First-principles data

DFT-r2SCAN run on Ti3S in P4_2/n finished: states at the Fermi level = 0.71 per eV per atom
DFT-r2SCAN run on ScFe2Al4 in I4/mmm finished: states at the Fermi level = 0.53 per eV per atom
DFT-r2SCAN run on Sr2PdCu4Ga3 in P-4m2 finished: states at the Fermi level = 0.43 per eV per atom
DFT-r2SCAN run on Sc2ZrRu2 in Cmmm finished: states at the Fermi level = 0.46 per eV per atom
DFT-r2SCAN run on YGa2Ge2 in P-3m1 finished: states at the Fermi level = 0.25 per eV per atom
DFT-r2SCAN run on La5Au2In in I4/mcm finished: states at the Fermi level = 0.96 per eV per atom
DFT-r2SCAN run on TaNb2VN in P4/mmm finished: states at the Fermi level = 0.41 per eV per atom
DFT-r2SCAN run on YbCoIn5 in P4/mmm finished: states at the Fermi level = 0.35 per eV per atom
DFT-r2SCAN run on δ-Pd2Al3 in P-3m1 finished: states at the Fermi level = 0.22 per eV per atom
DFT-r2SCAN run on NbNiPd2 in Pmmn finished: states at the Fermi level = 0.55 per eV per atom
DFT-r2SCAN run on Y6NiZn5 in Cmmm finished: states at the Fermi level = 0.72 per eV per atom
DFT-r2SCAN run on Ce3Y2ThS6 in C2/m finished: states at the Fermi level = 0.68 per eV per atom
DFT-r2SCAN run on ordered Zr0.75Ti0.25 in Cmcm finished: states at the Fermi level = 0.81 per eV per atom
DFT-r2SCAN run on Sr2AuZnSn2 in P-6m2 finished: states at the Fermi level = 0.50 per eV per atom
DFT-r2SCAN run on Ti2NbN3 in Immm finished: states at the Fermi level = 0.42 per eV per atom
DFT-r2SCAN run on YNiIn in Pnma finished: states at the Fermi level = 0.58 per eV per atom
DFT-r2SCAN run on Mg4RhIrSn2 in P-6m2 finished: states at the Fermi level = 0.35 per eV per atom
DFT-r2SCAN run on TiNiPt3 in C2/m finished: states at the Fermi level = 0.75 per eV per atom
DFT-r2SCAN run on LiY6In5 in Cmmm finished: states at the Fermi level = 0.50 per eV per atom
DFT-r2SCAN run on Cu2Au2Zn in C2/m finished: states at the Fermi level = 0.29 per eV per atom
DFT-r2SCAN run on MnNi5Rh4 in C2/m finished: states at the Fermi level = 1.09 per eV per atom
DFT-r2SCAN run on Sc6C2OS3 in C2/m finished: states at the Fermi level = 0.30 per eV per atom
DFT-r2SCAN run on HfNi2Ga5 in I4/mmm finished: states at the Fermi level = 0.30 per eV per atom
r2SCAN+rVV10 run on La4SbTe3 in I4/mmm finished: states at the Fermi level = 0.55 per eV per atom